Computed values

Crystal  Space group  Theory  Result
MnNi3Ga2  P-3m1, #164  SevenNet-0 (machine-learned potential)  VRH shear modulus G 31.44 GPa; polycrystalline Young's modulus (Hill) 87.95 GPa; elastic constant C11 210.4 GPa; elastic constant C12 136.6 GPa; elastic constant C13 91.60 GPa; elastic constant C33 242.7 GPa
RuPt2  P-3m1  PET-OMAD-S (machine-learned potential)  VRH shear modulus G 111.3 GPa; polycrystalline Young's modulus (Hill) 295.1 GPa; elastic constant C11 443.8 GPa; elastic constant C12 227.8 GPa; elastic constant C13 179.0 GPa; elastic constant C33 488.4 GPa
AsTeBr  P63mc, #186  PET-OMat-S+D3(BJ) (machine-learned potential)  VRH shear modulus G 16.25 GPa; polycrystalline Young's modulus (Hill) 39.97 GPa; elastic constant C11 62.79 GPa; elastic constant C12 20.41 GPa; elastic constant C13 10.16 GPa; elastic constant C33 31.45 GPa
TaIrCuAl  F-43m, #216  GGA-PBEsol  VRH shear modulus G 32.92 GPa; polycrystalline Young's modulus (Hill) 94.16 GPa; elastic constant C11 229.4 GPa; elastic constant C12 222.7 GPa; elastic constant C44 94.13 GPa; Poisson's ratio (Voigt–Reuss–Hill average) 0.430
Al3BSbAs3  Amm2, #38  SevenNet-0 (machine-learned potential)  VRH shear modulus G 30.25 GPa; polycrystalline Young's modulus (Hill) 79.22 GPa; maximum phonon frequency at Γ (simulation cell) 523.3 cm-1; energy of mixing ΔE_mix (reference states: Al3BSb4 and Al3BAs4, both in space group Amm2) -44.22 meV/atom; Poisson's ratio (Voigt–Reuss–Hill average) 0.309; Vickers hardness (empirical model) 4.568 GPa
NaCd2InSe4  I-42m  PET-MAD-S 1.6 (machine-learned potential)  VRH shear modulus G 10.70 GPa; polycrystalline Young's modulus (Hill) 29.41 GPa; elastic constant C11 50.88 GPa; elastic constant C12 33.71 GPa; elastic constant C13 35.07 GPa; elastic constant C33 43.52 GPa
Na2BiInS4  P2/m  SevenNet-0 (machine-learned potential)  VRH shear modulus G 20.23 GPa; polycrystalline Young's modulus (Hill) 52.53 GPa; Poisson's ratio (Voigt–Reuss–Hill average) 0.298; longitudinal acoustic velocity (polycrystalline average) 3.965 km/s; polycrystalline shear wave velocity 2.127 km/s; θ_D^el 248.2 K
Pb3SnSe3Te  R3m, #160  GFN1-xTB (tight binding)  VRH shear modulus G 48.78 GPa; polycrystalline Young's modulus (Hill) 125.5 GPa; elastic constant C11 166.0 GPa; elastic constant C12 43.41 GPa; elastic constant C13 86.52 GPa; elastic constant C33 119.1 GPa
BaSrCa2Sn2  Pmn21  CAM-B3LYP+SOC  VRH shear modulus G 22.72 GPa; polycrystalline Young's modulus (Hill) 55.26 GPa; maximum phonon frequency at Γ (simulation cell) 184.0 cm-1; energy of mixing ΔE_mix (reference states: BaCaSn and SrCaSn, both in space group Pnma) 4.413 meV/atom; Poisson's ratio (Voigt–Reuss–Hill average) 0.216; longitudinal acoustic velocity (polycrystalline average) 3.910 km/s
VNi2  Cmcm, #63  MACE-MPA-0 (machine-learned potential)  VRH shear modulus G 75.00 GPa; polycrystalline Young's modulus (Hill) 199.5 GPa; Poisson's ratio (Voigt–Reuss–Hill average) 0.330; longitudinal acoustic velocity (polycrystalline average) 6.064 km/s; polycrystalline shear wave velocity 3.055 km/s; θ_D^el 450.6 K
InGa6P7  R3m, #160  PET-OMAD-S (machine-learned potential)  VRH shear modulus G 41.63 GPa; polycrystalline Young's modulus (Hill) 105.6 GPa; elastic constant C11 138.9 GPa; elastic constant C12 47.10 GPa; elastic constant C13 39.17 GPa; elastic constant C33 153.5 GPa
BeMg3S2Te2  R3m, #160  PET-OMat-S (machine-learned potential)  VRH shear modulus G 18.79 GPa; polycrystalline Young's modulus (Hill) 49.68 GPa; elastic constant C11 77.35 GPa; elastic constant C12 31.51 GPa; elastic constant C13 27.94 GPa; elastic constant C33 89.43 GPa
GaB2P3  P3m1  GGA-PBEsol  VRH shear modulus G 84.68 GPa; polycrystalline Young's modulus (Hill) 206.7 GPa; elastic constant C11 225.1 GPa; elastic constant C12 55.48 GPa; elastic constant C13 62.27 GPa; elastic constant C33 312.3 GPa
PbCdSTe  R3m, #160  PET-OMAD-S (machine-learned potential)  VRH shear modulus G 6.19 GPa; polycrystalline Young's modulus (Hill) 16.82 GPa; elastic constant C11 57.25 GPa; elastic constant C12 47.54 GPa; elastic constant C13 9.28 GPa; elastic constant C33 11.07 GPa
Cs2CdSnCl6  Fm-3m, #225  BEEF-vdW  VRH shear modulus G 11.57 GPa; polycrystalline Young's modulus (Hill) 30.07 GPa; elastic constant C11 45.36 GPa; elastic constant C12 14.83 GPa; elastic constant C44 9.60 GPa
BaPd3Au2  P6/mmm, #191  PET-OMat-S (machine-learned potential)  VRH shear modulus G 38.93 GPa; polycrystalline Young's modulus (Hill) 102.4 GPa; elastic constant C11 127.2 GPa; elastic constant C12 60.83 GPa; elastic constant C13 71.74 GPa; elastic constant C33 185.6 GPa